Relaxed structures from a DFT study of SiF2 adsorbed on Ir(100)

They can include metastable forms and reference structures, such as a clean host or a free molecule. Learned potentials proposed many of the starting structures, and made any amorphous part.

A slab (F2Ir80Si), relaxed in rev-vdW-DF2 with the first 48 atoms held:
83
Lattice="10.9144 0 0 0 10.9144 0 0 0 25" pbc="T T F"
Ir 0 0 6
Ir 2.729 0 6
Ir 5.457 0 6
Ir 8.186 0 6
Ir 0 2.729 6
Ir 2.729 2.729 6
Ir 5.457 2.729 6
Ir 8.186 2.729 6
Ir 0 5.457 6
Ir 2.729 5.457 6
Ir 5.457 5.457 6
Ir 8.186 5.457 6
Ir 0 8.186 6
Ir 2.729 8.186 6
Ir 5.457 8.186 6
Ir 8.186 8.186 6
Ir 1.364 1.364 7.929
Ir 4.093 1.364 7.929
Ir 6.822 1.364 7.929
Ir 9.55 1.364 7.929
Ir 1.364 4.093 7.929
Ir 4.093 4.093 7.929
Ir 6.822 4.093 7.929
Ir 9.55 4.093 7.929
Ir 1.364 6.822 7.929
Ir 4.093 6.822 7.929
Ir 6.822 6.822 7.929
Ir 9.55 6.822 7.929
Ir 1.364 9.55 7.929
Ir 4.093 9.55 7.929
Ir 6.822 9.55 7.929
Ir 9.55 9.55 7.929
Ir 0 0 9.859
Ir 2.729 0 9.859
Ir 5.457 0 9.859
Ir 8.186 0 9.859
Ir 0 2.729 9.859
Ir 2.729 2.729 9.859
Ir 5.457 2.729 9.859
Ir 8.186 2.729 9.859
Ir 0 5.457 9.859
Ir 2.729 5.457 9.859
Ir 5.457 5.457 9.859
Ir 8.186 5.457 9.859
Ir 0 8.186 9.859
Ir 2.729 8.186 9.859
Ir 5.457 8.186 9.859
Ir 8.186 8.186 9.859
Ir 1.365 1.367 11.821
Ir 4.094 1.366 11.818
Ir 6.822 1.365 11.818
Ir 9.55 1.366 11.819
Ir 1.365 4.09 11.831
Ir 4.098 4.09 11.822
Ir 6.822 4.096 11.824
Ir 9.547 4.09 11.823
Ir 1.365 6.825 11.831
Ir 4.098 6.825 11.822
Ir 6.822 6.818 11.824
Ir 9.547 6.825 11.823
Ir 1.365 9.548 11.821
Ir 4.094 9.549 11.818
Ir 6.822 9.55 11.818
Ir 9.55 9.549 11.819
Ir 0 0 13.641
Ir 2.73 0 13.641
Ir 5.458 0 13.64
Ir 8.187 0 13.64
Ir 2.738 2.715 13.645
Ir 5.462 2.726 13.642
Ir 8.183 2.726 13.642
Ir 10.907 2.716 13.645
Ir 5.462 5.457 13.648
Ir 8.183 5.457 13.648
Ir 2.738 8.2 13.645
Ir 5.462 8.189 13.642
Ir 8.183 8.189 13.642
Ir 10.907 8.199 13.646
Ir 2.74 5.458 13.684
Ir 10.907 5.458 13.688
Si 1.37 5.457 15.612
F 1.375 4.208 16.615
F 1.379 6.706 16.616

A slab (F2Ir80Si), relaxed in rev-vdW-DF2 with the first 48 atoms held:
83
Lattice="10.9144 0 0 0 10.9144 0 0 0 25" pbc="T T F"
Ir 0 0 6
Ir 2.729 0 6
Ir 5.457 0 6
Ir 8.186 0 6
Ir 0 2.729 6
Ir 2.729 2.729 6
Ir 5.457 2.729 6
Ir 8.186 2.729 6
Ir 0 5.457 6
Ir 2.729 5.457 6
Ir 5.457 5.457 6
Ir 8.186 5.457 6
Ir 0 8.186 6
Ir 2.729 8.186 6
Ir 5.457 8.186 6
Ir 8.186 8.186 6
Ir 1.364 1.364 7.929
Ir 4.093 1.364 7.929
Ir 6.822 1.364 7.929
Ir 9.55 1.364 7.929
Ir 1.364 4.093 7.929
Ir 4.093 4.093 7.929
Ir 6.822 4.093 7.929
Ir 9.55 4.093 7.929
Ir 1.364 6.822 7.929
Ir 4.093 6.822 7.929
Ir 6.822 6.822 7.929
Ir 9.55 6.822 7.929
Ir 1.364 9.55 7.929
Ir 4.093 9.55 7.929
Ir 6.822 9.55 7.929
Ir 9.55 9.55 7.929
Ir 0 0 9.859
Ir 2.729 0 9.859
Ir 5.457 0 9.859
Ir 8.186 0 9.859
Ir 0 2.729 9.859
Ir 2.729 2.729 9.859
Ir 5.457 2.729 9.859
Ir 8.186 2.729 9.859
Ir 0 5.457 9.859
Ir 2.729 5.457 9.859
Ir 5.457 5.457 9.859
Ir 8.186 5.457 9.859
Ir 0 8.186 9.859
Ir 2.729 8.186 9.859
Ir 5.457 8.186 9.859
Ir 8.186 8.186 9.859
Ir 1.364 1.367 11.822
Ir 4.093 1.364 11.805
Ir 6.822 1.361 11.822
Ir 9.55 1.364 11.822
Ir 1.365 4.092 11.826
Ir 4.09 4.093 11.823
Ir 6.831 4.102 11.806
Ir 9.557 4.091 11.822
Ir 1.366 6.815 11.822
Ir 4.093 6.822 11.822
Ir 6.819 6.828 11.822
Ir 9.55 6.822 11.817
Ir 1.355 9.541 11.805
Ir 4.096 9.55 11.823
Ir 6.821 9.551 11.826
Ir 9.543 9.552 11.822
Ir 8.181 0.002 13.647
Ir 0.005 2.726 13.647
Ir 8.195 2.733 13.636
Ir 5.479 2.751 13.63
Ir 0.002 5.456 13.64
Ir 2.731 5.452 13.648
Ir 5.462 5.466 13.636
Ir 8.186 5.457 13.639
Ir 0 8.186 13.639
Ir 2.724 8.177 13.636
Ir 5.455 8.191 13.648
Ir 8.184 8.187 13.64
Ir 2.706 10.892 13.63
Ir 10.905 10.91 13.636
Ir 5.426 0.032 13.707
Ir 2.76 2.696 13.707
Si 4.094 1.365 15.373
F 3.246 0.496 16.451
F 4.94 2.233 16.453

A slab (F2Ir80Si), relaxed in rev-vdW-DF2 with the first 48 atoms held:
83
Lattice="10.9144 0 0 0 10.9144 0 0 0 25" pbc="T T F"
Ir 0 0 6
Ir 2.729 0 6
Ir 5.457 0 6
Ir 8.186 0 6
Ir 0 2.729 6
Ir 2.729 2.729 6
Ir 5.457 2.729 6
Ir 8.186 2.729 6
Ir 0 5.457 6
Ir 2.729 5.457 6
Ir 5.457 5.457 6
Ir 8.186 5.457 6
Ir 0 8.186 6
Ir 2.729 8.186 6
Ir 5.457 8.186 6
Ir 8.186 8.186 6
Ir 1.364 1.364 7.929
Ir 4.093 1.364 7.929
Ir 6.822 1.364 7.929
Ir 9.55 1.364 7.929
Ir 1.364 4.093 7.929
Ir 4.093 4.093 7.929
Ir 6.822 4.093 7.929
Ir 9.55 4.093 7.929
Ir 1.364 6.822 7.929
Ir 4.093 6.822 7.929
Ir 6.822 6.822 7.929
Ir 9.55 6.822 7.929
Ir 1.364 9.55 7.929
Ir 4.093 9.55 7.929
Ir 6.822 9.55 7.929
Ir 9.55 9.55 7.929
Ir 0 0 9.859
Ir 2.729 0 9.859
Ir 5.457 0 9.859
Ir 8.186 0 9.859
Ir 0 2.729 9.859
Ir 2.729 2.729 9.859
Ir 5.457 2.729 9.859
Ir 8.186 2.729 9.859
Ir 0 5.457 9.859
Ir 2.729 5.457 9.859
Ir 5.457 5.457 9.859
Ir 8.186 5.457 9.859
Ir 0 8.186 9.859
Ir 2.729 8.186 9.859
Ir 5.457 8.186 9.859
Ir 8.186 8.186 9.859
Ir 1.367 1.364 11.823
Ir 4.092 1.365 11.826
Ir 6.815 1.366 11.822
Ir 9.541 1.355 11.806
Ir 1.364 4.093 11.805
Ir 4.093 4.09 11.823
Ir 6.822 4.093 11.821
Ir 9.55 4.096 11.823
Ir 1.361 6.822 11.823
Ir 4.102 6.831 11.806
Ir 6.828 6.82 11.822
Ir 9.551 6.821 11.826
Ir 9.552 9.543 11.822
Ir 1.364 9.55 11.821
Ir 4.091 9.557 11.822
Ir 6.822 9.55 11.817
Ir 2.726 0.005 13.647
Ir 5.456 0.002 13.641
Ir 8.186 0 13.639
Ir 5.452 2.731 13.648
Ir 8.177 2.724 13.636
Ir 10.893 2.707 13.63
Ir 2.751 5.479 13.63
Ir 5.467 5.462 13.636
Ir 8.191 5.455 13.648
Ir 0.002 8.181 13.648
Ir 2.733 8.195 13.636
Ir 5.457 8.186 13.639
Ir 8.187 8.184 13.641
Ir 10.91 10.905 13.636
Ir 2.697 2.76 13.707
Ir 0.032 5.425 13.707
Si 1.365 4.091 15.373
F 0.511 3.23 16.453
F 2.221 4.952 16.452
